When 85.2In2O3-14.8SnO2 glass (mol%) is calculated with r2SCAN+rVV10 (remark: a learned potential made the glass; this method failed its lab check; its conductivities tend to be low), the κAF(100 K) is 0.461 W m-1 K-1, the κAF(150 K) is 0.606 W m-1 K-1, the κAF(200 K) is 0.705 W m-1 K-1, the κAF(250 K) is 0.772 W m-1 K-1, the κAF(400 K) is 0.872 W m-1 K-1 and the κAF(500 K) is 0.901 W m-1 K-1.
We ran DFT-r2SCAN on W40Ni25P25B10 glass (remark: a learned potential made the glass) and found that its density is 12.2 g/cm³.